zirconium chromium nitride (Zr₂CrN) (space group R-3m, rhombohedral) | HSE03 | softest optical mode frequency at q = 0 (negative if unstable) 92.79 cm⁻¹
Ti₄S₇Te (space group R3m, rhombohedral) | PET-MAD-S 1.6 (machine-learned potential) | softest optical mode frequency at q = 0 (negative if unstable) 70.89 cm⁻¹